- LiPbNpCl6 (P-31c): r2SCAN+U other spins edge below the valence band top 1.61 eV, other spins edge above the conduction band bottom 0.36 eV
- Sc2RuAg3 (P4/mmm): r2SCAN colour CIELAB (L*) 78, colour CIELAB (a*) 2, colour CIELAB (b*) 9, colour CIELAB (C*) 9
- NaGaCr4S8 (F-43m): r2SCAN electron density of states mass 0.47 m_e, effective density of conduction states at 300 K 8.1e+18 per cm³, distance to the next conduction band of its spin 0.34 eV, hole mass 4.5 m_e, hole density of states mass 10 m_e, effective density of valence states at 300 K 7.9e+20 per cm³
- Sc4CN (P2/m): r2SCAN log moment slope with log volume 0.07, hydrostatic bulk modulus 92.5 GPa